Simulation summary

r2SCAN+rVV10 run on pyrite-type PtAs2 (100) covered by Pu2C3-type Y2C3 (100) (remark: this method failed a lab check: work of separation) finished: work of separation = 2.36 J/m²
r2SCAN+rVV10 run on monoclinic ScTaO4 (110) covered by rhombohedral GeTe (11-20) finished: work of separation = 0.48 J/m², shortest distance across = 1.87 Å, interface dipole = 0.71 eV
r2SCAN+rVV10 run on hexagonal AlN (11-20) covered by monoclinic Ta2Se3 (10-1) (remark: this method failed a lab check: work of separation) finished: work of separation = 0.42 J/m²
r2SCAN+rVV10 run on trigonal CaMg2N2 (10-11) covered by orthorhombic AlInN2 (110) [wurtzite (10-10)] finished: work of separation = 1.47 J/m², shortest distance across = 2.04 Å, interface dipole = 2.01 eV
r2SCAN+rVV10 run on cubic CdSe (110) covered by orthorhombic K2Se3 (100) finished: work of separation = 0.56 J/m², shortest distance across = 2.69 Å, interface dipole = -0.60 eV
r2SCAN+rVV10 run on Mg(0001) on HfC(001) (rock salt structure) finished: work of separation = 1.64 J/m², work of adhesion (at most twice the metal's surface energy) = 1.33 J/m², contact angle = 0 degrees, spacing = 2.37 Å
r2SCAN+rVV10 run on Pnma Ni2Si(101) on P-6m2 NbN(10-11) finished: work of separation = 3.91 J/m², shortest distance across = 2.01 Å, contact potential = 1.20 eV
r2SCAN+rVV10 run on F-43m BeSe(100) on I-42d CdSnP2(100) finished: work of separation = 0.98 J/m², shortest distance across = 2.11 Å, interface dipole = 1.25 eV